Calculated properties

We ran r2SCAN+rVV10 on Sr2Sn2Bi (P4/mbm) and found that its calculated VBM–CBM gap is 0.0 eV.

We ran DFT (r2SCAN) on CPbZr2 (P6_3/mmc, hexagonal) and found that its reflectivity at 450 nm is 47 %, its reflectivity at 550 nm is 52 %, its reflectivity at 633 nm is 49 % and its reflectivity at 650 nm is 49 %.

When Co2PdSe12Sn4 (C2/m, monoclinic) is calculated with r2SCAN+rVV10, the formation energy per atom is -0.3 eV per atom.

When AgHg2F6 (P42/mnm) is calculated with DFT (r2SCAN), the 4d orbital population per Ag atom (occupied states) is 9.3, the VBM-referenced center of mass of the occupied Ag 4d partial DOS is -2.22 eV, the 5d orbital population per Hg atom (occupied states) is 9.9, the VBM-referenced center of mass of the occupied Hg 5d partial DOS is -4.32 eV, the 2p orbital population per F atom (occupied states) is 5.7 and the VBM-referenced center of mass of the occupied F 2p partial DOS is -3.12 eV.

We ran DFT (r2SCAN) on Co6Ge2Zr3 (Im-3m, cubic) and found that its magnitude of C_Q(Co) is 17.8 MHz, its highest Co NQR frequency is 3.55 MHz, its V_zz(Ge) is 8.23 ×10²¹ V/m², its electric field gradient asymmetry η at the germanium nucleus is 0.00, its magnitude of C_Q(Ge) is 39.0 MHz and its highest Ge NQR frequency is 6.50 MHz.

We ran DFT (r2SCAN) on Ca3Ga4Mg4 (Immm, orthorhombic) and found that its stiffness coefficient c11 is 64.5 GPa, its stiffness coefficient c12 is 36.6 GPa, its stiffness coefficient c13 is 32.8 GPa, its stiffness coefficient c22 is 67.6 GPa, its stiffness coefficient c23 is 19.3 GPa and its stiffness coefficient c33 is 87.2 GPa.

We ran DFT (r2SCAN) on BaCsF6Hg (Imma, orthorhombic) and found that its average electron effective mass is 22.00 m₀.

When Au3Ba8Zn (R-3m, rhombohedral) is calculated with r2SCAN+rVV10, the bulk elastic modulus is 12 GPa.

When PtSb2Y6 (P-62m, hexagonal) is calculated with r2SCAN+rVV10, the shortest Y–Pt bond length is 2.88 Å and the shortest Y–Sb bond length is 3.20 Å.

When Ag2BiF8Pb (P-1, triclinic) is calculated with DFT (r2SCAN), the V_zz(Ag) is -5.72 ×10²¹ V/m², the electric field gradient asymmetry η at the silver nucleus is 0.99, the V_zz(Pb) is -7.81 ×10²¹ V/m², the electric field gradient asymmetry η at the lead nucleus is 0.36, the V_zz(Bi) is -13.2 ×10²¹ V/m² and the electric field gradient asymmetry η at the bismuth nucleus is 0.40.

When Y3SBr7 (P3m1) is calculated with r2SCAN+rVV10, the electron DOS mass m_de is 2.6 m₀, the conduction-band effective DOS at room temperature is 1.1e+20 cm^-3, the ΔE to next CB is 0.00 eV, the hole effective mass is 2.0 m₀, the hole DOS mass m_dh is 3.6 m₀ and the N_v at room temperature is 1.7e+20 cm^-3.

We ran DFT (r2SCAN) on Cu2YZn4 (I4/mmm, tetragonal) and found that its ω_p is 5.29 eV, its √⟨v_F²⟩ is 7.25 ×10⁵ m/s, its bulk resistivity × electron mean free path is 13.3 ×10⁻¹⁶ Ω m², its minimum unscreened plasma frequency is 5.02 eV, its plasma frequency along the direction where it is highest is 5.80 eV and its electrical resistivity times electron mean free path (ρ·λ) for transport along the best axis is 11.5 ×10⁻¹⁶ Ω m².

We ran DFT (r2SCAN) on B2Nb3Sn (P6_3/mmc, hexagonal) and found that its PDOS(E_F) of niobium 4d orbitals per eV per atom of Nb is 0.49, its PDOS(E_F) of tin 5s orbitals per eV per atom of Sn is 0.007, its PDOS(E_F) of tin 5p orbitals per eV per atom of Sn is 0.13 and its PDOS(E_F) of boron 2p orbitals per eV per atom of B is 0.055.

When Cr2O8TbY (F222, orthorhombic) is calculated with r2SCAN+U, the total magnetic moment μ_tot excluding 4f electrons is 2 μB per formula unit and the magnetization excluding 4f moments is 0.15 T.

When CaLa3Sb4 (Pm-3m, cubic) is calculated with r2SCAN+rVV10, the Sb 5p-band center vs. E_F (occupied states) is -1.13 eV.

When LaSbO (I4/mmm) is calculated with DFT (r2SCAN), the 5p orbital population per Sb atom (occupied states) is 3.4, the Sb 5p-band center vs. E_F (occupied states) is -2.82 eV, the 2p orbital population per O atom (occupied states) is 4.7 and the O 2p-band center vs. E_F (occupied states) is -4.55 eV.